compound; symmetry; case; method; remark; result
wurtzite-type AlN with neodymium substituted on 8.33% of the cation sites; -; fully relaxed Al44Nd4N48 supercell, one special quasi-random structure; r²SCAN+rVV10; -; "volume per cation site 22.07 Å³; c/a ratio 1.593; mean internal parameter u 0.3832"
the gas-phase dissociative electron attachment e⁻ + SnHEt3 → SnHEt2 + C2H5⁻; -; -; r²SCAN-D4//ωB97X-D3(BJ); not checked against measurements; thermochemical threshold energy at 0 K 2.87 eV
decomposition of chemisorbed or physisorbed TiH(NH2)F to surface-bound Ti(NH2)F and H on N/Ti-terminated TiN(100); -; -; rev-vdW-DF2; this method puts whole depositions too far uphill; reaction energy (each species adsorbed separately) 0.82 eV
amorphous InGaZnO4 of low density (5.53 g/cm³); -; "O atom (bonded to 2 In and 1 Ga; 3.81 Å from the defect) at an O vacancy holding two H (charge +2; as one H on metal and a hydroxyl; the missing O was bonded to 2 In, 1 Ga and 1 Zn; nearest metals Ga at 1.7 Å, Zn at 2.0 Å, In at 2.6 Å, In at 2.9 Å and Ga at 3.1 Å)"; HSE06 on r²SCAN geometries; "such values missed their lab check; a learned potential made the glass"; quadrupole coupling C_Q of ¹⁷O 5.10 MHz
a-InGaZnO (In:Ga:Zn = 2:1:1); -; "Zn atom (bonded to 4 O; 3.05 Å from the defect) at an O vacancy holding one H (charge -1; as H on metal; the missing O was bonded to 3 In and 1 Zn; nearest metals In at 2.0 Å, In at 2.1 Å, Zn at 2.3 Å, In at 2.5 Å and Zn at 3.3 Å)"; r2SCAN; "not checked against measurements; a learned potential made the glass; it may ionize in a larger cell; metals trap two of the electrons, and in HSE06 such forms are almost never as stable as charge +1; includes a lasting rearrangement of the glass; without the cell's charged background, about 0.2 eV higher per unit of positive charge; with the core hole its sign may differ"; "initial-state Zn 1s binding-energy shift (relative to its element's mean in the defect-free film) -0.17 eV; initial-state Zn 1s binding-energy shift (relative to the same atom without the defect) -0.33 eV"
amorphous SiCN:H dielectric whose H atomic fraction is 21% (represented by Si46N32C26H28); -; reaction Si-H + HF → Si-F + H2 of one molecule with one Si-H bond, at one 1.49 Å bond picked as typical, with the attacked Si bonded to H at 1.49, N at 1.87, C at 1.88 and C at 1.98 Å, and the leaving H to 1 Si; rev-vdW-DF2 on r²SCAN+rVV10 geometries; "barely checked against measurements; the glass is a bond-switching model; this glass's gap and easiest reactions may be those of defects; probably about 0.2 eV too low, to judge by coupled cluster on molecules"; "transition-state energy (relative to the free gas and the empty glass) 1.06 eV; activation barrier (from the molecule's lowest state beside the bond) 1.49 eV"
reaction CoCp(CO)2* → Co(CO)2* + (Cp)* on Si-terminated CoSi2(111); -; -; r²SCAN+rVV10//rev-vdW-DF2; "the same calculation in rev-vdW-DF2 missed its lab check; DFT didn't follow the whole path"; "activation barrier from the adsorbed reactant 0.84 eV; energy of the transition state relative to the gas-phase reactant -0.79 eV"
polar orthorhombic (Pca21) Hf0.5Zr0.5O2 with Mg on 3.12% of the cation sites and compensating vacancies on 1.56% of the O sites; -; (001) film at -2% biaxial strain, one quasi-random Zr16Hf15MgO63 cell, uniform polarization reversal through the tetragonal structure; r2SCAN; "the same calculation in r2SCAN+rVV10 missed its lab check; real films switch at far lower fields"; "intrinsic coercive field from the path's steepest slope (forward) 11.7 MV/cm; intrinsic coercive field from the path's steepest slope (backward) 10.6 MV/cm"
gas-phase EI fragmentation of Li(allyl) giving [allyl]⁺ + Li + 2e⁻; -; -; r²SCAN-D4//ωB97X-D3(BJ); not checked against measurements; thermochemical threshold energy at 0 K 10.28 eV
gaseous MoBr(CO)2; -; name: bromodicarbonylmolybdenum; PBE0-D3(BJ)//ωB97X-D3(BJ); not checked against measurements; anion vertical detachment energy 2.86 eV
conversion of adsorbed CH3CN and adsorbed oxygen into adsorbed CH2CN and adsorbed OH on Co(0001); -; -; RPBE//rev-vdW-DF2; not checked against measurements; reaction energy (each species adsorbed separately) 0.81 eV
polar Pca2₁ phase of Hf0.5Zr0.5O2 with 6.25 cat.% Ti; -; coherently strained (001) film, +1% biaxial, disorder represented by one Hf15Zr15Ti2O64 quasirandom cell, single ferroelectric domain, 1-axis long, 3-axis parallel to the fluorite-referenced polarization; LDA; not checked against measurements; "elastic constant C44 86 GPa; elastic constant C55 82 GPa; elastic constant C66 123 GPa"
4H-SiC; -; oxygen substitutional on carbon (O_{C}), polytype 4H, h site of the C sublattice, defect charge +1, spin moment 1 μ_B, 1×10²⁰ defects per cm³, excluding scattering by free carriers; r²SCAN + T-matrix and Boltzmann transport; "this method missed its lab check on dopants that give free carriers; the defect's scattering is probably a little low; leaves out scattering by the defect's spin or reorientation"; "mean phonon-defect scattering rate from the force-constant change alone (2 THz) 0.32 ns⁻¹; mean phonon-defect scattering rate from the force-constant change alone (3 THz) 1.9 ns⁻¹; mean phonon-defect scattering rate from the force-constant change alone (4 THz) 7.7 ns⁻¹; mean phonon-defect scattering rate from the force-constant change alone (6 THz) 120 ns⁻¹; mean phonon-defect scattering rate from the force-constant change alone (8 THz) 120 ns⁻¹; mean phonon-defect scattering rate from the force-constant change alone (12 THz) 90 ns⁻¹"
unsupported 2-cation-layer ZrO2 (110) slab cleaved from the tetragonal P42/nmc phase; -; indices defined for lattice constants 3.6, 3.6, 5.2 Å, nothing adsorbed, not allowed to lower its symmetry; r²SCAN+rVV10; "not checked against measurements; keeps its phase only while its symmetry is held"; "surface stress along the cell's 5.08 Å edge (positive if tensile) 3.61 N/m; surface stress perpendicular to the cell's 5.08 Å edge (positive if tensile) 0.45 N/m; magnitude of the shear surface stress along the cell's 5.08 Å edge 0.00 N/m"
Rh; Fm-3m; S on Rh's site at the coherent twin boundary on (111); RPBE on r²SCAN geometries; "not checked against measurements; a lower structure may be missing"; segregation energy (on the site nearest the fault plane, negative if bound) -0.089 eV
amorphous SiC:H dielectric whose H atomic fraction is 42% (represented by Si40C44H60); -; one HF molecule, one supercell's bottleneck, ring window of 9 Si + 9 C atoms, centered 1.58 Å from the nearest atom of the guest-free host, minimum contact distance d(H–H) = 1.51 Å; transition-state theory on r²SCAN+rVV10; "not checked against measurements; the glass is a bond-switching model; may hold only below about 10^4 Pa; uncertain by an order of magnitude or more; a real film may be far more permeable"; log10 of the permeability in mol/(m s Pa) (that cell's, dilute gas, 25 °C) -27.5
reaction HBr* → Br* + H* on N-terminated ε-TaN(10-11); -; -; rev-vdW-DF2; the saddle is mainly another motion than the bond's breaking; "Br-H distance in the transition state (breaking bond) 1.48 Å; magnitude of the transition state's imaginary frequency (rigid slab) 119 cm-1; net Bader charge on the adsorbate in the transition state -0.03 e; zero-point correction to the forward barrier -0.02 eV"
bare Mo(110) versus amorphous HfO2 with 6.7 OH per nm²; -; "initial uptake of MoCl5 after the inhibitor butanal (100 Pa; a layer with a one-molecule gap in each cell wherever it stays), precursor at 10 Pa"; transition-state theory on rev-vdW-DF2//r²SCAN+rVV10 (no better than guessing on published processes); "this method missed its lab check on sticking probabilities; first steps on ideal surfaces, not a film's selectivity; one patch of a glass that a learned potential made; the limits are for a further step that takes 1 s or no time; this approach missed its lab check on selectivity; uptake on HfO2 is rough; uptake on Mo(110) is rough"; "lower limit of log10 of the uptake rate on Mo(110) over that on HfO2 (250 °C) -5.7; lower limit of log10 of the uptake rate on Mo(110) over that on HfO2 (400 °C) -5.5; lower limit of log10 of the uptake rate on Mo(110) over that on HfO2 (550 °C) -6.4; upper limit of log10 of the uptake rate on Mo(110) over that on HfO2 (250 °C) 0.0; upper limit of log10 of the uptake rate on Mo(110) over that on HfO2 (400 °C) 0.0; upper limit of log10 of the uptake rate on Mo(110) over that on HfO2 (550 °C) -0.2"
In-Ga-O in the amorphous phase (In:Ga at. ratio 3:1); -; "Ga atom (with a share of the trapped electrons; neighbours O at 1.85, 1.88 and 1.93 Å; nearest metal In at 2.56 Å; 4.25 Å from the defect) at interstitial H (charge -1; as a hydroxyl; nearest metals In at 2.7 Å, In at 2.7 Å, In at 2.7 Å, Ga at 2.8 Å and In at 3.2 Å)"; HSE06 ΔSCF on r²SCAN geometries; "not checked against measurements; a learned potential made the glass; metals trap two of the electrons, and in HSE06 such forms are almost never as stable as charge +1; includes a lasting rearrangement of the glass; without the cell's charged background, about 0.2 eV higher per unit of positive charge"; core-level Ga 2p binding-energy shift (relative to its element's mean in the defect-free film) -0.19 eV
hydrogenated amorphous silicon carbonitride (SiCN:H) with 39% H (modelled as Si36N22C28H54); -; reaction Si-N + H2S → Si-SH + H-N of one molecule with one Si-N bond, at one 1.77 Å bond picked for a low transition state, with the attacked Si bonded to 2 N and 2 C, and the leaving N to 1 H and 2 Si at angles of 116° and 118° to the bond; rev-vdW-DF2 on r²SCAN+rVV10 geometries; "not checked against measurements; the glass is a bond-switching model"; energy of the molecule beside the bond before it reacts (relative to the free gas and the empty glass) -0.43 eV
anatase TiO2(001) hydroxylated to 4.7 terminal OH groups/nm²; -; "Cl atom (in Cl2Ti; bonded to Ti; accepting an H bond from O; one of 2 alike) of the adsorbed product of the step O-H* + O-TiCl3* → (O)2TiCl2* + HCl (earlier: TiCl4 binds at O-H and loses Cl as HCl), surface coverage 0.78 nm⁻²"; PBEsol ΔSCF on r²SCAN+rVV10 geometries; "not checked against measurements; the real surface's full reconstruction is left out; the product may have lower forms"; core-level Cl 2p3/2 binding-energy shift (relative to Cl bonded to Ti in gaseous TiCl4) -1.61 eV
Zn impurity at the coincidence-matched Ru(0001)/Ta(110) (bcc) heterointerface; -; area per solute 0.76 nm², surface cell ratio 6:5, relative rotation 19.5°, residual Ta strain 0.2% / -1.8%; r2SCAN; "not checked against measurements; an idealized interface, with no sites tried inside the Ta; the conductor would break within itself first"; free-surface segregation energy from a substitutional site in bulk Ru (negative if bound) (solute on the Ru fracture surface) -1.33 eV
tetragonal P42/nmc ZrO2 with Y substituting 12.5% of the cation sites and charge-compensating vacancies on 3.12% of the O sites; -; fully relaxed Zr28Y4O62 supercell, one special quasi-random structure; r²SCAN+rVV10; -; volume per cation site 33.86 Å³
HfO2; P21/c, monoclinic; baddeleyite cell with a < b < c and monoclinic angle 100°, compressed in the [001] direction, free to deform laterally and in shear; r2SCAN; "not checked against measurements; approximate; only a few wavevectors were tested"; "true stress at the first instability (by a soft phonon) 43.7 GPa; engineering compressive strain at the first instability 19.0 %"
gaseous MoCl2Br2; -; name: dibromodichloromolybdenum; ωB97M-V//ωB97X-D3(BJ); -; ground-state spin multiplicity 3
Hg2Sr; P6/mmm, hexagonal; after r2SCAN structural relaxation; LAK; the lattice has imaginary phonons at 295 K in one or more functionals; mean Fermi velocity 7.12 ×10⁵ m/s
dissociative electron capture by gaseous RuO2F2 to give RuO2F + F⁻; -; -; ωB97M-V//ωB97X-D3(BJ); not checked against measurements; thermochemical threshold energy at 0 K -0.28 eV
N on O's site in amorphous In-Ga-Zn oxide (In:Ga:Zn = 2:2:1); -; at an O site originally bonded to Ga at 1.79 Å, In at 2.10 Å, In at 2.12 Å; HSE06 (relaxed in HSE06); "a learned potential made the glass; not checked against measurements, and a related check on crystals missed; the RPA puts such levels lower in energy; one site in one model"; transition level below conduction band (+1/-1) 1.14 eV
CsCl-type AlRu; -; niobium substitutional on ruthenium (Nb_{Ru}); PBEsol; not checked against measurements; "change in formation energy at a hydrostatic volume change of -1.5% 142 meV; change in formation energy at a hydrostatic volume change of +1.5% -139 meV; change in formation energy at -2% biaxial strain in the (001) plane 185 meV; change in formation energy at +2% biaxial strain in the (001) plane -205 meV; change in formation energy at -1% strain under uniaxial stress along [100] 32 meV; change in formation energy at +1% strain under uniaxial stress along [100] -35 meV"
polar orthorhombic HfO2 (space group 29) with cation-site Sr at 3.12% and compensating O vacancies on 1.56% of the O sublattice; -; -3% biaxial strain relative to the polar phase's (111) plane, lowest-energy orientation for this phase, one Hf31SrO63 SQS cell; r2SCAN; not checked against measurements; energy relative to the polar Pca21 film -0.4 meV per formula unit
single Sn atom on freestanding pristine monolayer 1H-MoS2; -; -; HSE06+rVV10 on r²SCAN+rVV10 geometries; "not checked against measurements; assumes that the spin changes freely"; barrier to pass through the sheet from where it lands 5.64 eV
W(C6H6)2(ads) → W(C6H6)(ads) + C6H6(ads) on Si-terminated t-WSi2(112); -; -; r²SCAN+rVV10//rev-vdW-DF2; this method puts whole depositions too far uphill; reaction energy (each species adsorbed separately) -3.83 eV